Computed values

compound & symmetry & functional & remark & result \\
\hline
Sm3Rh & Pnma & r2SCAN & 4f levels left out & theoretical electronic band gap 0.00 eV \\
WRhPt & I4mm & r2SCAN & - & Fermi-level density of states 0.70 per eV per atom \\